Computed values

Q: What does PET-OMat-S (machine-learned potential) give for AgGaTe2 (silver gallium telluride) (R-3m)?
A: The formation energy per atom is -0.14 eV/atom.
As measured, AgGaTe2 (I-42d) has a formation enthalpy of -140.2 kJ/mol.

Q: What does GGA-PBEsol give for Li4InH4 (I4/m)?
A: The formation energy per atom is -0.23 eV/atom.

Task: estimate the GGA-PBEsol result for TiCo3Al2 (P-3m1).
Answer: formation energy per atom -0.63 eV/atom

Q: What does r²SCAN+rVV10 give for CdTe (cadmium telluride) (P63/mmc) (remark: doubtful: it includes the strain energy of another functional's geometry)?
A: The formation energy per atom is -0.36 eV/atom.
In experiments on CdTe (F-43m), the formation enthalpy is -92.5 kJ/mol (single crystal, 298 K).

Task: estimate the GGA-PBE result for AgCu5Sn2 (Amm2).
Answer: formation energy per atom 0.04 eV/atom

Q: What does r²SCAN give for AlIn5PAs5 (Pm)?
A: The formation energy per atom is -0.42 eV/atom.

Q: What does SevenNet-0 (machine-learned potential) give for NaTlZn2F6 (Pmm2)?
A: The formation energy per atom is -2.26 eV/atom.

Task: estimate the PET-MAD-S 1.6 (machine-learned potential) result for Ag3Bi2PSe6 (P-3m1).
Answer: formation energy per atom -0.17 eV/atom